DFT results

crystal; symmetry; method; result
SnGe(PO4)2; C2/m, monoclinic; r2SCAN shifted to the HSE06 gap; "n(589 nm) at 16° from the a axis 1.84; b-axis refractive index at 589 nm 1.85; refractive index at 13° from [001] at a wavelength of 589 nm 1.89"
Ba2V4Te3O18; C2/c, monoclinic; r2SCAN shifted to the HSE06 gap; "RI at 589 nm (close to the ab-plane normal) 2.07; b-axis refractive index at 589 nm 2.09; n(589 nm) at 8° from the a axis 2.19"
C5H7ClNO4PZn; P21/c; r2SCAN+rVV10 shifted to the HSE06 gap; "refractive index at 50° from [001] at a wavelength of 589 nm 1.59; b-axis refractive index at 589 nm 1.74; n(589 nm) at 32° from the a axis 1.78"
Bi2NiTiO6; P21/c, monoclinic; r2SCAN+U shifted to the HSE06 gap; "b-axis refractive index at 589 nm 2.65; RI (λ = 589 nm, ⊥ ab plane) 2.66; refractive index na at 589 nm 2.70"
double perovskite Sr2MgUO6; -; r2SCAN shifted to the HSE06 gap with spin–orbit coupling; "refractive index at 14° from [001] at a wavelength of 589 nm 1.97; b-axis refractive index at 589 nm 1.97; n(589 nm) at 22° from the a axis 1.98"
KPuO2; R-3m, rhombohedral; r2SCAN shifted to the HSE06 gap; "real part of the refractive index at 589 nm with the electric field perpendicular to c 3.08; refractive index along the c axis at 589 nm 2.10"
RaEu2PdO5; P4/mbm, tetragonal; r2SCAN shifted to the HSE06 gap; "real part of the refractive index at 589 nm with the electric field perpendicular to c 3.20; refractive index along the c axis at 589 nm 3.37"
FeTi2O2(PO4)2; P21/c; r2SCAN+U shifted to the HSE06 gap; "n(589 nm) at 41° from the a axis 1.94; b-axis refractive index at 589 nm 1.97; refractive index at 12° from [001] at a wavelength of 589 nm 2.16"
BaAgMgF6; C2/m, monoclinic; r2SCAN shifted to the HSE06 gap; "refractive index at 47° from [001] at a wavelength of 589 nm 1.51; n(589 nm) at 18° from the a axis 1.66; b-axis refractive index at 589 nm 1.70"
BeH2Br2; C2/c; r2SCAN+rVV10 shifted to the HSE06 gap; "refractive index at 4° from [001] at a wavelength of 589 nm 1.75; refractive index at 589 nm nearly normal to the bc plane 1.78; b-axis refractive index at 589 nm 1.78"
K3La2SmS6; C2/m, monoclinic; r2SCAN+rVV10 shifted to the HSE06 gap; "RI (λ = 589 nm, ⊥ ab plane) 2.15; refractive index na at 589 nm 2.30; b-axis refractive index at 589 nm 2.30"
HgCdTe2; Cm, monoclinic; r2SCAN+rVV10 shifted to the HSE06 gap; "refractive index at 9° from [001] at a wavelength of 589 nm 3.34; b-axis refractive index at 589 nm 3.42; refractive index at 589 nm nearly normal to the bc plane 3.41"
SrPdP6; C2/m, monoclinic; r2SCAN shifted to the HSE06 gap; "n(589 nm) at 19° from the a axis 2.66; refractive index at 13° from [001] at a wavelength of 589 nm 3.31; b-axis refractive index at 589 nm 3.61"
GdH2Cl; R-3m, rhombohedral; r2SCAN+rVV10 shifted to the HSE06 gap; "real part of the refractive index at 589 nm with the electric field perpendicular to c 2.34; refractive index along the c axis at 589 nm 2.12"
Sr2Sb2O5; Pnma, orthorhombic; r2SCAN shifted to the HSE06 gap; "refractive index na at 589 nm 1.99; b-axis refractive index at 589 nm 2.10; refractive index along the c axis at 589 nm 2.18"
CsRbK2OBr2; I4mm, tetragonal; r2SCAN+rVV10 shifted to the HSE06 gap; "real part of the refractive index at 589 nm with the electric field perpendicular to c 1.66; refractive index along the c axis at 589 nm 1.77"